Crystal  Symmetry  System  Functional  Remark  Result
FrRb2TaTe4  I-42m  (001) surface, 9.2 Å film  HISS  -  computed smallest direct gap 2.361 eV
Sc<sub>4</sub>In<sub>3</sub>N<sub>7</sub>  Imm2, orthorhombic  Pb dopant on an In site (site 3 of 3), 1/6 substitution  r²SCAN+rVV10  -  substitution energy 2.72 eV
TaWS<sub>2</sub>Se<sub>2</sub>  Cm, monoclinic  2D form, 1-layer  optB88-vdW  doubtful  work function 5.95 eV
Co<sub>5</sub>CuAl<sub>6</sub>  Cmmm, orthorhombic  -  HSE06  -  density of states within about 0.4 eV of the Fermi level 0.242 states/eV per atom; spin polarisation near the Fermi level -1.90 %; largest spin moment on one atom 1.211 μB